DFT results

ordered NiGe0.5Si0.5 (Pmc2_1) by PET-MAD-S 1.6 (machine-learned potential) -> atomic volume 13 A^3/atom
rock salt HfC, under biaxial strain of -2% in the (001) plane by DFT (PBE) -> atomic volume 12 A^3/atom
Sc2InAlN4 (P2/m), under biaxial strain of -3% in the (010) plane by DFT (PBE) -> atomic volume 11 A^3/atom
Cu2GaAl2 (P3m1), at 2 GPa by MACE-MPA-0 (machine-learned potential) -> atomic volume 15 A^3/atom